Calculated properties

monoclinic Sr<sub>2</sub>N<sub>2</sub>Cl (C2/c), (001) biaxial strain, ε = -1% / DFT (PBEsol) / wavenumber of the lowest-lying optical phonon at the Brillouin zone centre (negative if imaginary) 78.46 1/cm
MgCd2Zn2O5 (R3m), +1% biaxial strain in the (10-10) plane / SevenNet-0+D3(BJ) (machine-learned potential) / wavenumber of the lowest-lying optical phonon at the Brillouin zone centre (negative if imaginary) 35.86 1/cm
Ag3HF2 (P-3m1) / PET-MAD-S 1.6 (machine-learned potential) / wavenumber of the lowest-lying optical phonon at the Brillouin zone centre (negative if imaginary) -211.5 1/cm
NiAg7 (Fm-3m) / hybrid DFT (HSE06) / wavenumber of the lowest-lying optical phonon at the Brillouin zone centre (negative if imaginary) 50.48 1/cm
rhombohedral BSe (R-3m) / r²SCAN+D3(BJ) / wavenumber of the lowest-lying optical phonon at the Brillouin zone centre (negative if imaginary) 132.6 1/cm
tetragonal TaIr<sub>5</sub>Al<sub>4</sub> (P4/mmm) / PET-OMAD-S (machine-learned potential) / wavenumber of the lowest-lying optical phonon at the Brillouin zone centre (negative if imaginary) 57.72 1/cm
hexagonal Ta<sub>2</sub>Ti<sub>3</sub>C<sub>2</sub>N<sub>3</sub> (P-6m2) / DFT (PBEsol) / wavenumber of the lowest-lying optical phonon at the Brillouin zone centre (negative if imaginary) 44.71 1/cm
Cu2Ga3 (P-3m1), +0.75% uniaxial strain along [0001] / PET-OMAD-S (machine-learned potential) / wavenumber of the lowest-lying optical phonon at the Brillouin zone centre (negative if imaginary) 76.69 1/cm
orthorhombic CuPtAl<sub>2</sub> (Cmmm) / N12 / wavenumber of the lowest-lying optical phonon at the Brillouin zone centre (negative if imaginary) 110.5 1/cm
monoclinic LuAlTa<sub>2</sub>O<sub>8</sub> (P2/m) / DFT (PBEsol) / wavenumber of the lowest-lying optical phonon at the Brillouin zone centre (negative if imaginary) 34.35 1/cm / direction-averaged optical dielectric constant 4.895 / long-wavelength refractive index n<sub>∞</sub> averaged over polarisation directions 2.212
hexagonal BaAu<sub>2</sub> (P6/mmm) / DFT (PBEsol) / wavenumber of the lowest-lying optical phonon at the Brillouin zone centre (negative if imaginary) 47.23 1/cm
tetragonal AlB<sub>4</sub>N<sub>5</sub> (I-4m2) / GFN1-xTB (tight binding) / wavenumber of the lowest-lying optical phonon at the Brillouin zone centre (negative if imaginary) 217.2 1/cm
TaVIr2O8 (Immm), -0.5% biaxial strain in the (001) plane / DFT (PBEsol) / wavenumber of the lowest-lying optical phonon at the Brillouin zone centre (negative if imaginary) 45.89 1/cm
rhombohedral Pb<sub>5</sub>C<sub>2</sub>Ge<sub>3</sub> (R3m), under 4 GPa / DFT (r2SCAN) / wavenumber of the lowest-lying optical phonon at the Brillouin zone centre (negative if imaginary) 21.91 1/cm
orthorhombic W<sub>2</sub>InGaO<sub>8</sub> (Imm2), under 4.5 GPa / DFT (r2SCAN) / wavenumber of the lowest-lying optical phonon at the Brillouin zone centre (negative if imaginary) 86.87 1/cm
orthorhombic W<sub>4</sub>Mo (Fmmm), +2.4% strain along [010], no Poisson relaxation / PET-OMAD-S (machine-learned potential) / wavenumber of the lowest-lying optical phonon at the Brillouin zone centre (negative if imaginary) 71.79 1/cm
Mg2CdZnS4 (Cm) / DFT (PBEsol) / wavenumber of the lowest-lying optical phonon at the Brillouin zone centre (negative if imaginary) 52.06 1/cm / direction-averaged optical dielectric constant 5.053 / long-wavelength refractive index n<sub>∞</sub> averaged over polarisation directions 2.248
orthorhombic Cu<sub>2</sub>CdSiSe<sub>4</sub> (Pmn2<sub>1</sub>) / DFT (PBEsol) / wavenumber of the lowest-lying optical phonon at the Brillouin zone centre (negative if imaginary) 38.40 1/cm
monoclinic Al<sub>4</sub>SiGe<sub>3</sub>P<sub>4</sub> (Cm), (001) biaxial strain, ε = +1% / DFT (r2SCAN) / wavenumber of the lowest-lying optical phonon at the Brillouin zone centre (negative if imaginary) 74.81 1/cm
rhombohedral Sc<sub>3</sub>In<sub>2</sub>Al<sub>2</sub>N<sub>7</sub> (R-3m) / DFT (PBEsol) / wavenumber of the lowest-lying optical phonon at the Brillouin zone centre (negative if imaginary) 74.34 1/cm
rhombohedral CsScS<sub>2</sub> (R-3m) / SevenNet-l3i5 (machine-learned potential) / wavenumber of the lowest-lying optical phonon at the Brillouin zone centre (negative if imaginary) 65.71 1/cm
orthorhombic Zr<sub>2</sub>Mo<sub>2</sub>C<sub>3</sub>Si (Imm2) / DFT (PBEsol) / wavenumber of the lowest-lying optical phonon at the Brillouin zone centre (negative if imaginary) 39.36 1/cm
orthorhombic MoNAs (Cmc2<sub>1</sub>) / DFT (r2SCAN) / wavenumber of the lowest-lying optical phonon at the Brillouin zone centre (negative if imaginary) 150.2 1/cm
monoclinic La<sub>3</sub>YSc<sub>2</sub>Se<sub>3</sub>S<sub>3</sub> (Cm) / PET-OMAD-S (machine-learned potential) / wavenumber of the lowest-lying optical phonon at the Brillouin zone centre (negative if imaginary) 83.52 1/cm
Au3Li (P4/mmm), on the lattice of Au3Zn / PET-OMAD-S (machine-learned potential) / wavenumber of the lowest-lying optical phonon at the Brillouin zone centre (negative if imaginary) 56.35 1/cm
monoclinic FrAgF<sub>5</sub> (C2/m), (010) biaxial strain, ε = +1% / DFT (r2SCAN) / wavenumber of the lowest-lying optical phonon at the Brillouin zone centre (negative if imaginary) 44.92 1/cm
Al3Zr (P4/mmm) / DFT (PBEsol) / wavenumber of the lowest-lying optical phonon at the Brillouin zone centre (negative if imaginary) 102.7 1/cm
tetragonal YTiO (P4/nmm) / hybrid DFT (HSE06) / wavenumber of the lowest-lying optical phonon at the Brillouin zone centre (negative if imaginary) 104.3 1/cm
triclinic Sb<sub>2</sub>Te<sub>2</sub>SeS (P-1) / DFT (PBEsol) / wavenumber of the lowest-lying optical phonon at the Brillouin zone centre (negative if imaginary) 36.73 1/cm
orthorhombic Nb (Fddd), under 3 GPa / GFN1-xTB (tight binding) / wavenumber of the lowest-lying optical phonon at the Brillouin zone centre (negative if imaginary) 26.55 1/cm
tetragonal Mg<sub>2</sub>STe (I-42d), under 2 GPa / DFT (r2SCAN) / wavenumber of the lowest-lying optical phonon at the Brillouin zone centre (negative if imaginary) 68.15 1/cm / average κ<sub>L</sub> at 300 K 8.133 W m-1 K-1 / lattice thermal conductivity perpendicular to the c axis at 300 K 8.238 W m-1 K-1 / c-axis phonon thermal conductivity κ<sub>ph</sub> at T = 300 K 7.922 W m-1 K-1 / lattice thermal conductivity (κ<sub>xx</sub> + κ<sub>yy</sub> + κ<sub>zz</sub>)/3 at 300 K with one isotope per element 8.455 W m-1 K-1
tetragonal Ta<sub>4</sub>CoSi (I422), uniaxially strained by -0.8% along [110] / hybrid DFT (HSE06) / wavenumber of the lowest-lying optical phonon at the Brillouin zone centre (negative if imaginary) 83.20 1/cm